First-principles data

When an In atom (bonded to 6 O; to 5 O without the defect; 2.47 Å from the defect) at an O vacancy (charge +2; the missing O was bonded to 2 In and 1 Ga; nearest metals In at 1.4 Å, In at 2.5 Å, Zn at 2.9 Å, Ga at 3.0 Å and Zn at 3.3 Å) in amorphous phase of In-Ga-Zn-O with 5:1:3 cation stoichiometry is calculated with LAK on r2SCAN geometries (remark: such values missed their lab check, which had only other elements; a learned potential made the glass; includes a lasting rearrangement of the glass), the ¹¹⁵In quadrupolar coupling constant C_Q is 160 MHz. We ran r2SCAN on an In atom (bonded to 6 O; to 5 O without the defect; 3.72 Å from the defect) at interstitial H (charge -1; as H on metal; nearest metals In at 1.9 Å, In at 2.0 Å, In at 2.8 Å, In at 3.0 Å and In at 3.3 Å) in am-In2O3 (remark: such values missed their lab check, which had only other elements; a learned potential made the glass; usually not the lowest form at this charge) and found that its ¹¹⁵In quadrupolar coupling constant C_Q is 177 MHz and its asymmetry parameter η of the electric field gradient tensor is 0.74. When an In atom (bonded to 6 O at 2.02 to 2.44 Å) in amorphous phase of In-Ga-Zn-O with 1:4:1 cation stoichiometry (pristine, quenched model 4) is calculated with HSE06 on r2SCAN geometries (remark: such values missed their lab check, which had only other elements; a learned potential made the glass), the ¹¹⁵In quadrupolar coupling constant C_Q is -301 MHz. We ran HSE06 on r2SCAN geometries on an In atom (bonded to 4 O at 2.01 to 2.08 Å) in amorphous indium-zinc oxide (1:2 In:Zn) (pristine, quenched model 5) (remark: such values missed their lab check, which had only other elements; a learned potential made the glass) and found that its ¹¹⁵In quadrupolar coupling constant C_Q is 168 MHz. We ran LAK on r2SCAN geometries on an In atom (bonded to 6 O; 3.66 Å from the defect) at an O vacancy with one H 4.3 Å away (charge -1; as H on metal; the missing O was bonded to 2 In and 1 Ga; the metals nearest to the vacant site are In at 1.8 Å, In at 2.0 Å, In at 2.2 Å, In at 2.3 Å and In at 3.8 Å) in amorphous In-Ga oxide (In:Ga = 2:1) (remark: such values missed their lab check, which had only other elements; a learned potential made the glass; it may ionize in a larger cell; metals trap two of the electrons, and in HSE06 such forms are almost never as stable as charge +1; the sign means little, as η is near 1) and found that its ¹¹⁵In quadrupolar coupling constant C_Q is 170 MHz. We ran HSE06 on r2SCAN geometries on an In atom (with a share of the trapped electrons; neighbours O at 2.18, 2.24, 2.29 and 2.33 Å; nearest metal In at 3.00 Å; 2.67 Å from the defect) at an O vacancy holding one H (charge -1; as H on metal; the missing O was bonded to 3 In and 1 Ga; nearest metals In at 2.1 Å, In at 2.2 Å, Ga at 2.5 Å, In at 2.7 Å and In at 3.6 Å) in amorphous In-Ga oxide (In:Ga = 3:1) (remark: such values missed their lab check, which had only other elements; a learned potential made the glass; it may ionize in a larger cell; metals trap two of the electrons, and in HSE06 such forms are almost never as stable as charge +1; the sign means little, as η is near 1) and found that its ¹¹⁵In quadrupolar coupling constant C_Q is -156 MHz and its asymmetry parameter η of the electric field gradient tensor is 0.95. We ran r2SCAN on an In atom (bonded to 6 O; to 5 O without the defect; 3.32 Å from the defect) at an O vacancy holding one H (charge -1; as H on metal; the missing O was bonded to 2 In and 1 Ga; nearest metals In at 1.6 Å, In at 2.1 Å, Ga at 2.4 Å, Zn at 3.6 Å and In at 3.9 Å) in amorphous phase of In-Ga-Zn-O with 10:1:1 cation stoichiometry (remark: such values missed their lab check, which had only other elements; a learned potential made the glass; it may ionize in a larger cell; metals trap two of the electrons, and in HSE06 such forms are almost never as stable as charge +1) and found that its ¹¹⁵In quadrupolar coupling constant C_Q is -145 MHz and its asymmetry parameter η of the electric field gradient tensor is 0.38. We ran r2SCAN on an In atom (bonded to 6 O and 1 H; to 6 O without the defect; 2.43 Å from the defect) at an O vacancy holding two H (charge 0; as two H on metals; the missing O was bonded to 2 In and 1 Ga; nearest metals Ga at 2.0 Å, In at 2.0 Å, In at 2.2 Å, Ga at 3.2 Å and Ga at 3.4 Å) in amorphous phase of In-Ga-Zn-O with 3:2:1 cation stoichiometry (remark: such values missed their lab check, which had only other elements; a learned potential made the glass) and found that its ¹¹⁵In quadrupolar coupling constant C_Q is -275 MHz and its asymmetry parameter η of the electric field gradient tensor is 0.85. When an In atom (bonded to 5 O; to 6 O without the defect; 2.46 Å from the defect) at an O vacancy holding one H (charge +1; as H on metal; the missing O was bonded to 4 In; nearest metals In at 2.0 Å, In at 2.3 Å, In at 2.5 Å, In at 2.9 Å and Zn at 3.4 Å) in amorphous indium-zinc oxide (5:1 In:Zn) is calculated with HSE06 on r2SCAN geometries (remark: such values missed their lab check, which had only other elements; a learned potential made the glass), the ¹¹⁵In quadrupolar coupling constant C_Q is -270 MHz. When an In atom (bonded to 5 O at 2.09 to 2.21 Å) in amorphous phase of In-Ga-Zn-O with 2:3:1 cation stoichiometry (pristine, quenched model 7) is calculated with HSE06 on r2SCAN geometries (remark: such values missed their lab check, which had only other elements; a learned potential made the glass), the ¹¹⁵In quadrupolar coupling constant C_Q is 276 MHz. When an In atom (bonded to 6 O at 2.14 to 2.45 Å) in amorphous In-Zn oxide (In:Zn = 1:1) (defect-free, quenched sample 7) is calculated with HSE06 on r2SCAN geometries (remark: such values missed their lab check, which had only other elements; a learned potential made the glass), the ¹¹⁵In quadrupolar coupling constant C_Q is 159 MHz. We ran LAK on r2SCAN geometries on an In atom (with a share of the trapped electrons; neighbours O at 2.08, 2.30, 2.30, 2.37 and 2.51 Å; nearest metal In at 2.72 Å; 4.16 Å from the defect) at interstitial H (charge -1; as a hydroxyl; nearest metals Ga at 2.3 Å, Zn at 2.6 Å, Ga at 2.6 Å, In at 2.8 Å and In at 2.8 Å) in amorphous phase of In-Ga-Zn-O with 2:1:3 cation stoichiometry (remark: such values missed their lab check, which had only other elements; a learned potential made the glass; metals trap two of the electrons, and in HSE06 such forms are almost never as stable as charge +1; includes a lasting rearrangement of the glass) and found that its ¹¹⁵In quadrupolar coupling constant C_Q is -456 MHz and its asymmetry parameter η of the electric field gradient tensor is 0.32. We ran r2SCAN on an In atom (neighbours O at 2.06, 2.06, 2.11, 2.22 and 2.25 Å; nearest metal Zn at 3.11 Å; 2.53 Å from the defect) at interstitial H (charge +1; as a hydroxyl; nearest metals Zn at 2.5 Å, In at 2.5 Å, In at 2.8 Å, In at 2.9 Å and Ga at 2.9 Å) in amorphous phase of In-Ga-Zn-O with 3:1:2 cation stoichiometry (remark: such values missed their lab check, which had only other elements; a learned potential made the glass) and found that its ¹¹⁵In quadrupolar coupling constant C_Q is 325 MHz and its asymmetry parameter η of the electric field gradient tensor is 0.62. When an In atom (bonded to 5 O; 3.76 Å from the defect) at an O vacancy with one H 2.1 Å away (charge -1; as H on metal; the missing O was bonded to 2 Ga and 1 Zn; the metals nearest to the vacant site are Ga at 1.6 Å, Zn at 1.9 Å, Ga at 1.9 Å, Ga at 2.7 Å and Zn at 3.4 Å) in amorphous phase of In-Ga-Zn-O with 2:1:1 cation stoichiometry is calculated with LAK on r2SCAN geometries (remark: such values missed their lab check, which had only other elements; a learned potential made the glass; it may ionize in a larger cell; metals trap two of the electrons, and in HSE06 such forms are almost never as stable as charge +1), the ¹¹⁵In quadrupolar coupling constant C_Q is 348 MHz. We ran r2SCAN on an In atom (bonded to 5 O; 3.19 Å from the defect) at interstitial H (charge -1; as a hydroxyl; nearest metals Zn at 2.4 Å, In at 2.8 Å, In at 2.9 Å, In at 3.0 Å and In at 3.1 Å) in amorphous indium-zinc oxide (2:1 In:Zn) (remark: such values missed their lab check, which had only other elements; a learned potential made the glass; metals trap two of the electrons, and in HSE06 such forms are almost never as stable as charge +1) and found that its ¹¹⁵In quadrupolar coupling constant C_Q is 120 MHz and its asymmetry parameter η of the electric field gradient tensor is 0.80. When an In atom (bonded to 5 O; 3.84 Å from the defect) (the higher in coupling of 2 such) at an O vacancy holding one H (charge +1; as H on metal; the missing O was bonded to 1 In and 2 Ga; nearest metals Ga at 1.6 Å, In at 2.1 Å, Ga at 2.1 Å, In at 3.5 Å and Ga at 3.7 Å) in amorphous In-Ga oxide (In:Ga = 1:1) is calculated with LAK on r2SCAN geometries (remark: such values missed their lab check, which had only other elements; a learned potential made the glass), the ¹¹⁵In quadrupolar coupling constant C_Q is 200 MHz. When an In atom (with a share of the trapped electrons; neighbours O at 2.09, 2.13 and 2.19 Å; nearest metal Zn at 2.59 Å; 1.83 Å from the defect) at an O vacancy (charge 0; the missing O was bonded to 2 In, 1 Ga and 1 Zn; nearest metals In at 1.8 Å, Zn at 1.9 Å, In at 2.3 Å, Zn at 3.2 Å and Ga at 3.2 Å) in amorphous phase of In-Ga-Zn-O with 1:3:2 cation stoichiometry is calculated with LAK on r2SCAN geometries (remark: such values missed their lab check, which had only other elements; a learned potential made the glass; includes a lasting rearrangement of the glass; the sign means little, as η is near 1), the ¹¹⁵In quadrupolar coupling constant C_Q is 326 MHz and the asymmetry parameter η of the electric field gradient tensor is 0.96. When an In atom (bonded to 6 O; 2.80 Å from the defect) at an O vacancy with one H 2.8 Å away (charge -1; as H on metal; the missing O was bonded to 3 In and 1 Ga; the metals nearest to the vacant site are Ga at 1.4 Å, In at 2.0 Å, In at 2.5 Å, In at 3.6 Å and Ga at 3.9 Å) in amorphous phase of In-Ga-Zn-O with 3:1:1 cation stoichiometry is calculated with r2SCAN (remark: such values missed their lab check, which had only other elements; a learned potential made the glass; metals trap two of the electrons, and in HSE06 such forms are almost never as stable as charge +1), the ¹¹⁵In quadrupolar coupling constant C_Q is 155 MHz and the asymmetry parameter η of the electric field gradient tensor is 0.60. When an In atom (bonded to 5 O; to 6 O without the defect; 3.45 Å from the defect) at interstitial H (charge -1; as a hydroxyl; nearest metals Zn at 2.5 Å, In at 2.8 Å, In at 3.0 Å, In at 3.1 Å and Zn at 3.2 Å) in amorphous phase of In-Ga-Zn-O with 2:1:2 cation stoichiometry is calculated with r2SCAN (remark: such values missed their lab check, which had only other elements; a learned potential made the glass; metals trap two of the electrons, and in HSE06 such forms are almost never as stable as charge +1), the ¹¹⁵In quadrupolar coupling constant C_Q is 164 MHz and the asymmetry parameter η of the electric field gradient tensor is 0.59. We ran r2SCAN on an In atom (bonded to 5 O; to 6 O without the defect; 2.18 Å from the defect) at an O vacancy with one H 3.5 Å away (charge -1; as H on metal; the missing O was bonded to 3 In and 1 Zn; the metals nearest to the vacant site are In at 1.9 Å, In at 2.2 Å, In at 2.2 Å, In at 2.4 Å and Zn at 2.9 Å) in amorphous phase of In-Ga-Zn-O with 4:2:3 cation stoichiometry (remark: such values missed their lab check, which had only other elements; a learned potential made the glass; it may ionize in a larger cell; metals trap two of the electrons, and in HSE06 such forms are almost never as stable as charge +1) and found that its ¹¹⁵In quadrupolar coupling constant C_Q is 193 MHz and its asymmetry parameter η of the electric field gradient tensor is 0.60. When an In atom (bonded to 5 O; 3.35 Å from the defect) at interstitial H (charge +1; as a hydroxyl; nearest metals Ga at 2.4 Å, In at 2.6 Å, In at 2.7 Å, In at 2.9 Å and Ga at 3.1 Å) in amorphous indium-gallium oxide (1:2 In:Ga) is calculated with HSE06 on r2SCAN geometries (remark: such values missed their lab check, which had only other elements; a learned potential made the glass), the ¹¹⁵In quadrupolar coupling constant C_Q is 370 MHz. We ran LAK on r2SCAN geometries on an In atom (with a share of the trapped electrons; neighbours O at 2.13, 2.27, 2.27, 2.28 and 2.37 Å; nearest metal Zn at 2.94 Å; 2.2 Å from the defect) at an O vacancy (charge 0; the missing O was bonded to 3 In; nearest metals In at 1.5 Å, In at 2.2 Å, In at 2.6 Å, In at 3.5 Å and Zn at 3.5 Å) in amorphous phase of In-Ga-Zn-O with 5:1:6 cation stoichiometry (remark: such values missed their lab check, which had only other elements; a learned potential made the glass; includes a lasting rearrangement of the glass; the sign means little, as η is near 1) and found that its ¹¹⁵In quadrupolar coupling constant C_Q is -239 MHz and its asymmetry parameter η of the electric field gradient tensor is 0.95. When an In atom (neighbours O at 2.08, 2.12, 2.13, 2.17, 2.23 and 2.35 Å; nearest metal Ga at 2.90 Å; 2.51 Å from the defect) at interstitial H (charge +1; as a hydroxyl; nearest metals Ga at 2.4 Å, Ga at 2.5 Å, In at 2.5 Å, Ga at 2.7 Å and Ga at 3.3 Å) in amorphous In-Ga oxide (In:Ga = 1:5) is calculated with LAK on r2SCAN geometries (remark: such values missed their lab check, which had only other elements; a learned potential made the glass), the ¹¹⁵In quadrupolar coupling constant C_Q is 195 MHz and the asymmetry parameter η of the electric field gradient tensor is 0.31.